First-principles data

Formula	Space group	Functional	DOS within ~0.2 eV of E$_F$ [states/eV per atom]
ScZr$_2$Ag$_3$Al$_3$	No. 38	vdW-DF-cx	0.563